| formula | symmetry | functional | gap slope with pressure [meV/GPa] | computed gap slope with log volume [eV] | computed least direct gap slope with log volume [eV] | hydrostatic bulk modulus [GPa] |
|---|---|---|---|---|---|---|
| InGa2As3 | No. 9 | r2SCAN+rVV10 | 101 | -7.03 | -7.03 | 69.3 |
| Cu2MgSiSe4 | No. 121 | DFT-r2SCAN | 71.3 | -4.73 | -4.73 | 66.4 |